Calculated properties

## adsorbate-free Cu(111), C atom (bonded to 2 F and C, and to Cu of the surface; one of 2 alike) of intact adsorbed hexafluorobutadiene, coverage = 1.14/nm2
PBEsol ΔSCF on r2SCAN+rVV10 geometries results
remark: not checked against measurements
C 1s binding energy shift with respect to C bound to 2 F and another C in gaseous C₄F₆ (adsorbate-free surface's work function added): -3.46 eV

## CrB-type HfNi, lattice constants a < c < b
r2SCAN + Boltzmann transport with electron-phonon scattering results
remark: this method missed its lab check; the phonons aren't converged
phonon-limited electrical resistivity along a at 295 K: 21.3 micro-ohm cm
phonon-limited electrical resistivity along b at 295 K: 29.7 micro-ohm cm
electron-phonon resistivity at 295 K along [001]: 28.6 micro-ohm cm
phonon-limited resistivity 3/Tr(σ) at 295 K: 25.9 micro-ohm cm
phonon-limited electron mean free path at 295 K, calculated as ρλ divided by the phonon-limited resistivity: 5.52 nm

## reaction Mo((CH3)3CN)2(N(CH3)2)2* → Mo((CH3)3CN)2(CH3NCH2)(N(CH3)2)* + H* on Mo(110) precovered with 24.0 B per nm², surface cell area 1.75 nm²
r2SCAN+rVV10//rev-vdW-DF2 results
remark: the same calculation in rev-vdW-DF2 missed its lab check on clean surfaces' barriers; the barrier may be too high, as the path starts above the reactants' lowest state; the search may have missed a lower arrangement of the layer
activation energy (E_a) relative to the adsorbed reactant state: 1.78 eV
reverse reaction barrier with respect to separately adsorbed products: 2.06 eV
E_TS − E(gas-phase reactant): -2.32 eV

## gas-phase dissociation RhCp(CO) → RhCp + CO
CCSD(T)//ωB97X-D3(BJ) results
remark: not checked against measurements; some of this molecule's thresholds have a large triples correction; a ground state's spin is unsure
D_0: 2.05 eV